At the r²SCAN+rVV10 level, tetragonal Mg4Hg11CoS16 in I-42m shows a largest local moment of 2.36 Bohr magnetons, a μ_0M of 0.00 T and a lowest energy among non-FM spin configurations, referenced to FM of -2 meV per magnetic atom.
According to r2SCAN, hexagonal Pr2Zn2I in P-6m2 (remark: 4f moments left out) has a largest local moment of 0.15 Bohr magnetons, a μ_0M of 0.00 T, an unsigned degree of spin polarisation at E_F of 0.00 % and a lowest energy among non-FM spin configurations, referenced to FM of -9 meV per magnetic atom.